Calculated properties

PBEsol run on monoclinic tantalum(V) oxide (C2/m, monoclinic) finished: photon energy at which the absorption coefficient reaches 10 μm⁻¹ = 3.754 eV, reflectance (589 nm) = 12.97 %, index of refraction n for 589 nm light = 2.126, 589 nm extinction coefficient = 0.000, index of refraction n for 193 nm light = 1.924; vs expt.: Ta2O5 (phase not stated): refractive index = 2.24 (single crystal, at 514.5 nm)
r2SCAN run on triclinic SnCuLiMgSTe3 (P1, triclinic) finished: photon energy at which the absorption coefficient reaches 10 μm⁻¹ = 1.515 eV, reflectance (589 nm) = 23.57 %, index of refraction n for 589 nm light = 2.651, 589 nm extinction coefficient = 0.738, index of refraction n for 193 nm light = 1.793, 193 nm extinction coefficient = 2.065
ωB97X run on CaAgSb (Pnma), +1.5% biaxial strain in the (001) plane, other dimensions held finished: photon energy at which the absorption coefficient reaches 10 μm⁻¹ = 5.256 eV, reflectance (589 nm) = 20.33 %, index of refraction n for 589 nm light = 2.643, 589 nm extinction coefficient = 0.000, index of refraction n for 193 nm light = 4.324, 193 nm extinction coefficient = 1.715
mBJ run on rhombohedral YSiO (R-3m, rhombohedral) finished: photon energy at which the absorption coefficient reaches 10 μm⁻¹ = 2.292 eV, reflectance (589 nm) = 31.53 %, index of refraction n for 589 nm light = 3.551, 589 nm extinction coefficient = 0.177, index of refraction n for 193 nm light = 1.732, 193 nm extinction coefficient = 1.511